Simulation summary

With DFT-PBEsol, we obtain for SrNiCuGa [R3m] a bulk modulus B of 66 GPa.

Calculations on the yttrium antimonide Y2Sb [P4/nmm, No. 129] with HISS yield a bulk modulus B of 66 GPa.

With PET-OMat-S+D3(BJ) (machine-learned potential), we obtain for LiAlC [F-43m] a bulk modulus B of 141 GPa.

With DFT (LDA), we obtain for the strontium tin fluoride SrSnF6 [Fm-3m, No. 225] a bulk modulus B of 60 GPa.

With BEEF-vdW, we obtain for the sodium aluminum telluride NaAlTe2 [P-3m1, No. 164] a bulk modulus B of 36 GPa.

Calculations on ScIn3O4Cl2Br2 [Fmm2, No. 42] with rVV10 yield a bulk modulus B of 38 GPa.

With HISS, we obtain for the barium yttrium oxide BaY2O2 [I4/mmm, No. 139] a bulk modulus B of 37 GPa.

With PET-OMAD-S (machine-learned potential), we obtain for Nb3AlCN [P-3m1, No. 164] a bulk modulus B of 193 GPa.